DFT results

crystal & system & theory & remark & result \\
\hline
SiF4 on fluorinated wurtzite ZnO(10-10) with 11.9 F/nm² & coverage 0.75 per nm², intact & ωB97M-V//r2SCAN+rVV10 & not checked against measurements; distant slab atoms move, so it may depend on the cell's size; the surface is metastable, as it has a lower form; a bond of the surface opens & electronic adsorption energy ΔE_ads, exothermic negative -0.70 eV \\
NH3 on the Co/Si-terminated (100) surface of CoSi & - & RPBE//rev-vdW-DF2 & the same calculation in rev-vdW-DF2 missed its lab check & adsorbate binding energy (negative = attractive) -0.78 eV \\
Hf(NMe2)4 adsorbed on hydroxylated monoclinic HfO2(-111), with 2.3 terminal OH and 2.3 bridging OH per nm² & coverage 0.76 per nm², intact & rev-vdW-DF2//r2SCAN+rVV10 & not checked against measurements; at best metastable, as a reacted form is lower in r2SCAN+rVV10 & electronic adsorption energy ΔE_ads, exothermic negative -2.40 eV \\
aluminum acetylacetonate species Al(acac)(CH3)2 on Rh(211) & acac: acetylacetonate & rev-vdW-DF2 & this method missed its lab check; some starts fell apart, so it may be short-lived & adsorbate binding energy (negative = attractive) -2.24 eV; formation energy w.r.t. Al(s) + CH4(g) + H2O(g) + H2(g) 2.43 eV \\